Calculated properties

- a-InGaO (In:Ga = 1:1), O atom (bonded to 4 Ga; 2.84 Å from the defect) at an O vacancy holding one H (charge +1; as H on metal; the missing O was bonded to 1 In and 2 Ga; nearest metals Ga at 1.9 Å, Ga at 1.9 Å, In at 2.4 Å, In at 3.4 Å and Ga at 3.5 Å): DFT (r2SCAN) (remark: not checked against measurements; a learned potential made the glass; without the cell's charged background, about 0.2 eV higher per unit of positive charge; with the core hole its sign may differ) initial-state O 1s core-level shift (CLS) from the mean O binding energy in the defect-free film 0.71 eV, ΔE_B(O 1s, initial state) with respect to the same site in the defect-free cell 0.15 eV
- borosilicate glass (BSG) with 4 B atoms per 15 Si atoms (Si30B8O72 cell), reaction B-O + H2 → B-H + H-O of one molecule with one B-O bond, one representative 1.36 Å B–O bond in a 125° B–O–Si linkage, with 3 O ligands on the attacked B and 1 B and 1 Si on the leaving O: r²SCAN on r²SCAN+rVV10 geometries (remark: the same calculation in r2SCAN+rVV10 missed its lab check on reaction energies; the glass is a bond-switching model; the attacked bond doesn't fully break) reaction energy ΔE referenced to the isolated molecule and the bare glass, negative if favorable 0.99 eV
- gaseous GaH2(OSiMe3), name: dihydrido(trimethylsiloxo)gallium: binary-encounter-Bethe (BEB) theory on G0W0 levels//ωB97X-D3(BJ) (remark: not checked against measurements) 100 eV total electron ionisation (EI) cross-section 17.9 Å², 200 eV total electron ionisation (EI) cross-section 14.3 Å², 500 eV total electron ionisation (EI) cross-section 8.58 Å², 1000 eV total electron ionisation (EI) cross-section 5.29 Å²
- thermal ALD of MoSi2 by sequential MoF6, then SiH4, then H2 exposures on Mo/Si-terminated tetragonal-phase MoSi2(110), doses: 10 Pa for 2 s then 100 Pa for 10 s then 100 Pa for 10 s, with 5 s purges: a mean-field microkinetic model on RPBE//rev-vdW-DF2 (worse than guessing on published processes) (remark: this model missed its lab check; some by-products' volatility is assumed; saturation is unsure, as dense layers rebuild the surface; self-limited growth) net Mo deposition per ALD cycle at 100 °C 0.24 atoms/nm², net Si deposition per ALD cycle at 100 °C 0.48 atoms/nm²
- SiH3SiH2SiH2 adsorbate on Ni/Si-terminated NiSi(111) with a preadsorbed iPr-dad density of 0.6 nm⁻², 1.54 nm² cell, iPr-dad: 1,4-diisopropyl-1,4-diazabutadiene: rev-vdW-DF2 shortest bond between an Si atom of the adsorbate and an Si atom of the surface 2.32 Å, d(Si_ads–Ni_surf), shortest 2.51 Å, d(H_ads–Ni_surf), shortest 1.71 Å, largest Si-H bond length inside the adsorbate 1.60 Å, d_Si–Si of the adsorbed species 2.35 Å
- reaction Al(acac)I* → AlI* + acac* on Al/Cu-terminated θ-CuAl2(101), acac: acetylacetonate: harmonic transition-state theory on RPBE//rev-vdW-DF2 decadic logarithm of the forward rate coefficient in s⁻¹ at 200 °C 6.1, decadic logarithm of the forward rate coefficient in s⁻¹ at 300 °C 7.7, decadic logarithm of the forward rate coefficient in s⁻¹ at 400 °C 8.8, log10(k_rev/s⁻¹) at 300 °C, per site at unit coverages 6.0
- TaN (P-6m2), cleavage through a sheet of Pt on Ta sites in the (10-10) plane, WC-type structure, 2.95 Pt per nm² or 1 per 4 primitive cells of the plane, neutral cell, cut between atomic planes 1.70 Å apart, with N outermost on one side and Ta on the other: PBEsol on rescaled r²SCAN geometries (remark: not checked against measurements; may be of another magnetic state; the clean faces are a reconstruction, which may need heat to form) segregation energy per Pt atom from the bulk to the relaxed fracture surface (negative for an embrittler) -1.26 eV, relative shift of the relaxed separation work from the pure-crystal value -14.3 %, Griffith work of fracture after relaxation (both fracture surfaces together) 3.60 J/m2
- α-tin monoxide, V_O, total magnetic moment 0 μB for q = +2 and 1 μB for q = +1: HISS (remark: one charge is never the lowest (negative U); from an extrapolated curve; such barriers missed their lab check, and real ones can be far lower) classical barrier for electron capture at charge state +2 (configuration-coordinate diagram) 0.03 eV, Marcus barrier for conduction-band electron capture by the +2 charge state 0.02 eV, Marcus activation energy for hole capture by the defect in charge state +1 0.02 eV